Calculated properties

## tetragonal ordered Ba0.5Sr0.5SnN2 (space group I-4)
r2SCAN results
theoretical density: 6.041 g/cc
average nearest-neighbour interatomic distance: 2.224 Å
lattice parameter a: 6.024 Å
unit-cell edge length c: 7.853 Å
mean bond length at the Ba site for 4-fold coordination: 2.720 Å
mean bond length at the Sr site for 4-fold coordination: 2.613 Å

## hexagonal Ta2VC (space group P6_3/mmc)
PBEsol results
theoretical density: 12.71 g/cc
average nearest-neighbour interatomic distance: 2.334 Å
lattice parameter a: 3.020 Å
unit-cell edge length c: 14.05 Å
mean distance between the vanadium site and the 12 closest atoms: 2.920 Å

## orthorhombic K2CuCl (space group Cmcm)
r2SCAN results
theoretical density: 2.280 g/cc
average nearest-neighbour interatomic distance: 2.940 Å
lattice parameter a: 4.620 Å
lattice parameter b: 25.74 Å
unit-cell edge length c: 4.342 Å
mean distance between the chlorine site and the 6 closest atoms: 3.159 Å

## tetragonal Ti2CuB2 (space group P4/mbm)
r2SCAN results
theoretical density: 5.607 g/cc
average nearest-neighbour interatomic distance: 2.095 Å
lattice parameter a: 5.757 Å
unit-cell edge length c: 3.232 Å
mean distance between the copper site and the 12 closest atoms: 2.558 Å

## rhombohedral Ge3C (space group R3m)
r2SCAN results
theoretical density: 5.545 g/cc
average nearest-neighbour interatomic distance: 2.122 Å
lattice parameter a: 3.627 Å
unit-cell edge length c: 18.13 Å
mean distance between the carbon site and the 4 closest atoms: 2.131 Å

## cubic Co7Al (space group Fm-3m), +0.75% uniaxial strain parallel to [001]
r2SCAN results
theoretical density: 8.200 g/cc
average nearest-neighbour interatomic distance: 2.497 Å
shortest Al–neighbor distance in the first coordination shell: 2.497 Å
d_max from Al to its first coordination shell: 2.510 Å
mean transverse normal strain: -0.337 %

## La2RuTe (space group R-3m)
PBEsol results
theoretical density: 7.308 g/cc
average nearest-neighbour interatomic distance: 2.981 Å
lattice parameter a: 4.252 Å
unit-cell edge length c: 22.05 Å
mean distance between the ruthenium site and the 6 closest atoms: 2.885 Å

## hexagonal MoNi3 (space group P6_3/mmc)
r2SCAN results
theoretical density: 9.750 g/cc
average nearest-neighbour interatomic distance: 2.512 Å
lattice parameter a: 5.030 Å
unit-cell edge length c: 4.228 Å
mean distance between the nickel site and the 12 closest atoms: 2.540 Å

## ScRhPdCu (space group Pmmm)
r2SCAN results
theoretical density: 9.021 g/cc
average nearest-neighbour interatomic distance: 2.678 Å
lattice parameter a: 3.638 Å
lattice parameter b: 3.930 Å
unit-cell edge length c: 4.092 Å
mean distance between the scandium site and the 12 closest atoms: 2.751 Å

## monoclinic Ba2CaPb3S6 (space group C2/m)
r2SCAN results
theoretical density: 5.510 g/cc
average nearest-neighbour interatomic distance: 2.947 Å
lattice parameter a: 7.493 Å
lattice parameter b: 12.97 Å
unit-cell edge length c: 7.428 Å
∠(a, c) of the conventional cell: 109.6 °

## La3In2 (space group I4/mmm)
r2SCAN results
theoretical density: 6.712 g/cc
average nearest-neighbour interatomic distance: 3.389 Å
lattice parameter a: 4.025 Å
unit-cell edge length c: 19.74 Å
mean distance between the indium site and the 8 closest atoms: 3.424 Å

## monoclinic YLu3Sb2Te2 (space group Cm)
r2SCAN results
theoretical density: 8.173 g/cc
average nearest-neighbour interatomic distance: 3.009 Å
lattice parameter a: 14.30 Å
lattice parameter b: 4.307 Å
unit-cell edge length c: 7.453 Å
∠(a, c) of the conventional cell: 99.97 °

## monoclinic Ba2Ca2Ag3AuBi4 (space group Cm)
PBEsol results
theoretical density: 8.304 g/cc
average nearest-neighbour interatomic distance: 3.013 Å
lattice parameter a: 18.70 Å
lattice parameter b: 4.821 Å
unit-cell edge length c: 8.425 Å
∠(a, c) of the conventional cell: 115.7 °

## Hf3Sn (space group Pm-3n)
r2SCAN results
theoretical density: 12.58 g/cc
average nearest-neighbour interatomic distance: 2.867 Å
lattice parameter a: 5.569 Å
mean distance between the hafnium site and the 14 closest atoms: 3.236 Å

## hexagonal CaNi3In2 (space group P6/mmm)
r2SCAN results
theoretical density: 7.020 g/cc
average nearest-neighbour interatomic distance: 2.674 Å
lattice parameter a: 5.467 Å
unit-cell edge length c: 4.075 Å
mean distance between the indium site and the 6 closest atoms: 2.577 Å

## tetragonal Sc2RuMg2 (space group I4/mmm)
r2SCAN results
theoretical density: 3.855 g/cc
average nearest-neighbour interatomic distance: 2.887 Å
lattice parameter a: 3.242 Å
unit-cell edge length c: 19.63 Å
mean distance between the magnesium site and the 14 closest atoms: 3.341 Å